Calculated properties

| formula | symmetry | system | experiment | functional | remark | result |
|---|---|---|---|---|---|---|
| Pr3RuGe2 | Pnma | - | - | r2SCAN+rVV10 | - | formation energy -0.74 eV/atom |
| AgIn5Te8 | P-42m | - | - | AMSET (on r2SCAN's bands) | - | electron mobility in the photodiode 581.1 cm²/Vs; μ<sub>p</sub> in the photodiode 78.1 cm²/Vs |
| tetragonal Sr<sub>3</sub>Ge<sub>2</sub>O<sub>7</sub>(001) surface | I4/mmm | - | - | DFT (r2SCAN) | - | surface energy γ 0.66 J m-2 |
| triclinic CrNb(P<sub>2</sub>O<sub>7</sub>)<sub>2</sub> | P1 | - | - | r2SCAN+U | the magnetic order is undecided | magnetization M 0.15 Bohr magnetons per atom |
| monoclinic ScGaO<sub>3</sub> | C2/m | - | - | TASK | - | computed band gap 5.23 eV |
| tetragonal LuPaO<sub>4</sub> | P4/mmm | - | - | DFT (r2SCAN) | - | formation energy -3.98 eV/atom |
| rhombohedral MgWF<sub>6</sub> | R-3 | - | - | DFT (r2SCAN) | - | calculated density 5.01 g cm⁻³; energy relative to competing phases 60 meV atom⁻¹; E<sub>coh</sub> 4.92 eV/atom |
| monoclinic Sb<sub>2</sub>AsS<sub>2</sub> | C2/m | - | - | DFT (r2SCAN) | - | computed lowest direct bandgap 0.71 eV |
| orthorhombic PdInSn<sub>2</sub>(111) surface | Cmce | - | - | r2SCAN+rVV10 | - | surface energy γ 0.84 J m-2 |
| tetragonal HfZrC<sub>2</sub> | P4/mmm | - | - | DFT (r2SCAN) | - | V/N 12.8 Å^3/atom |
| Pd3S | Cmcm | - | - | r2SCAN+rVV10 | - | formation energy -0.27 eV/atom |
| monoclinic KAu<sub>3</sub>In<sub>4</sub> | C2/m | - | - | DFT (r2SCAN) | - | line resistivity at 8 nm linewidth and 300 K (square cross-section, r2SCAN) 31.8 micro-ohm cm |
| rhombohedral Ti<sub>2</sub>TaMo<sub>2</sub> | R-3m | - | - | DFT (r2SCAN) | - | calculated density 9.48 g cm⁻³; energy relative to competing phases -5 meV atom⁻¹; E<sub>coh</sub> 5.85 eV/atom; DOS at the Fermi level 1.10 per eV per atom |
| Hg<sub>2</sub>Sb<sub>2</sub>O<sub>7</sub> pyrochlore | - | - | - | r2SCAN+rVV10 | - | magnetization M 0.00 Bohr magnetons per atom |
| orthorhombic Sc<sub>2</sub>NiSi | Amm2 | - | - | r2SCAN+rVV10 | - | V/N 17.3 Å^3/atom |
| α′-Ga<sub>2</sub>S<sub>3</sub> | Cc | - | density 3.77 g/cm³ (monoclinic, wurtzite superstructure), cohesive energy 3.92 eV per atom (heats of formation) | r2SCAN+rVV10 | - | calculated density 3.65 g cm⁻³; energy relative to competing phases -36 meV atom⁻¹; E<sub>coh</sub> 3.87 eV/atom |
| rhombohedral TaAs<sub>6</sub>O<sub>12</sub> | R-3 | - | - | DFT (r2SCAN) | - | bulk modulus B<sub>0</sub> 19 GPa |
| orthorhombic SnGeSe<sub>2</sub> | Pmc2<sub>1</sub> | - | - | HSE06 with spin-orbit coupling | - | HSE06 band gap including spin–orbit coupling 0.90 eV |
| orthorhombic SrSnO<sub>3</sub> | Pnma | temperature: 300 | - | Boltzmann equation in PET-OMat, on a structure that the potential relaxed and DFT didn't | - | relative weight of the Wigner coherence term in κ<sub>lat</sub> at 300 K (BTE with an ML interatomic potential) 11.75 %; fractional four-phonon scattering rate Γ<sub>4</sub>/Γ<sub>tot</sub> of heat-carrying phonons at 300 K from the Boltzmann transport equation (BTE) using an ML interatomic potential 9.4 %; MLIP-BTE mean free path Λ<sub>50</sub> at 50% thermal conductivity accumulation at 300 K 17.2 nm; 300 K lattice thermal conductivity (LTC) along a from the Peierls–Boltzmann equation using a machine-learned potential 3.78 W/(m K); b-axis lattice thermal conductivity at 300 K (machine-learned interatomic potential, phonon BTE) 4.46 W/(m K); κ<sub>L</sub>,c(300 K) from MLIP + phonon BTE 3.79 W/(m K) |
| Zr5Se4 | I4/m | - | - | DFT (r2SCAN) | - | RMS Fermi velocity v<sub>F</sub>,rms 2.71 10⁵ m/s; a-axis plasma frequency 2.43 eV; b-axis plasma frequency 2.43 eV; Drude plasma frequency for E ∥ c 2.43 eV |
| triclinic CuNbO<sub>3</sub>F | P-1 | - | - | r2SCAN+U | - | strongest IR peak position 532 cm-1; integrated intensity of the strongest infrared band 1493 km/mol per formula unit; summed intensity of all IR-active modes per unit volume 81.20 km/mol per Å³; IR intensity ratio I<sub>max</sub>/ΣI 25 %; maximum phonon frequency ω<sub>max</sub> at the Gamma point (no NAC) 947 cm-1 |
| CaZn11 | I41/amd | - | - | DFT (r2SCAN) | - | V/N 15.5 Å^3/atom |
| zinc-blende MgSe | F-43m | temperature: 300 | - | Boltzmann equation in PET-MAD, on a structure that the potential relaxed and DFT didn't | - | relative weight of the Wigner coherence term in κ<sub>lat</sub> at 300 K (BTE with an ML interatomic potential) 1.00 %; fractional four-phonon scattering rate Γ<sub>4</sub>/Γ<sub>tot</sub> of heat-carrying phonons at 300 K from the Boltzmann transport equation (BTE) using an ML interatomic potential 15.4 %; MLIP-BTE mean free path Λ<sub>50</sub> at 50% thermal conductivity accumulation at 300 K 81.5 nm; 300 K lattice thermal conductivity (LTC) along a from the Peierls–Boltzmann equation using a machine-learned potential 24.65 W/(m K); b-axis lattice thermal conductivity at 300 K (machine-learned interatomic potential, phonon BTE) 24.65 W/(m K); κ<sub>L</sub>,c(300 K) from MLIP + phonon BTE 24.65 W/(m K) |
| ZrTi2Sb | Cmcm | - | - | DFT (r2SCAN) | - | computed band gap 0.00 eV |